* NaSc4B4O2N in P-3m1, No. 164, spin-orbit: if heavy: phonons alone in r²SCAN, at 300 K intrinsic (phonon-limited) resistivity ρ_e-ph at T = 300 K (r²SCAN plus SOC correction, if any) 65.56 μΩ·cm, electron λ_mfp (300 K, r2SCAN, any SOC correction applied) 5.0 nm
* Sr3Ni2O6 in R-3c, temperature: 300: Boltzmann equation in PET-OMat, on a structure that the potential relaxed and DFT didn't (remark: without scattering by spins) mean LTC at 300 K (phonon Boltzmann equation, machine-learned force field) 3.82 W/m-K, maximum directional lattice thermal conductivity κ_lat at T = 300 K (BTE with MLIP force constants) 4.27 W/m-K, smallest eigenvalue of κ_lat (ML potential, phonon BTE, T = 300 K) 3.59 W/m-K, MLIP-based Boltzmann-transport lattice thermal conductivity anisotropy (highest/lowest direction) at 300 K 1.19, average lattice thermal conductivity without isotope scattering at 300 K from the Boltzmann transport equation with a machine-learned interatomic potential 3.83 W/m-K, phonon thermal conductivity along a at 300 K from the BTE with MLIP force constants 3.59 W/m-K
* LaAc2BiThO4Te in P4/nmm: HSE06 calculated band gap 1.04 eV
* Sr2PbTi4SnO12 in Imm2, No. 44: r²SCAN, at 0 K, by one route spontaneous polarization 118.4 μC/cm2
* 1T-SnS2: r2SCAN magnetization M 0.00 Bohr magnetons per atom
* LiCd2 in Immm, No. 71: r²SCAN, for the best-conducting or the mean polarisation energy of the first plasmon for the polarisation of highest conductivity or averaged over polarisations 8.48 eV
* GaAl6Sb7 in R3, No. 146: r2SCAN volume 29.4 Å³/atom
* MgTiV2O8 in P-1: r²SCAN+U compression modulus 139 GPa
* Li5Ti8O16 in P-42m, No. 111: r2SCAN volume 9.4 Å³/atom
* MgZnTe2 in I-42d: r²SCAN+rVV10 compression modulus 45 GPa
* Mg2Zn3Ti5O15 in R-3, No. 148: r²SCAN+U magnetization M 0.00 Bohr magnetons per atom
* BaSn5S6 in P21, No. 4: r²SCAN+rVV10 volume 25.5 Å³/atom
* MgGaF3 in R3m, No. 160: r²SCAN+rVV10 magnetization M 0.00 Bohr magnetons per atom
* AuPo2Te3 in Cmcm, No. 63: LDA volume 29.4 Å³/atom
* RbSbTe4 in P-1, No. 2: HSE06 calculated smallest direct gap 0.79 eV, calculated band-gap energy (incl. SOC) 0.62 eV
* cubic GeTe: HSE06 calculated band gap 0.42 eV [lab value: GeTe (amorphous): optical gap = 0.5 eV (300 K, photon energy where absorption coefficient is 100 cm-1, optical absorption)]